DFT results

Y3Ru4Zn7 (Immm)
functional: DFT (r2SCAN)
density: 7.66 g/cm³
energy above competing phases: 75 meV/atom
cohesive energy: 3.68 eV/atom
states at Fermi level: 0.45 per eV per atom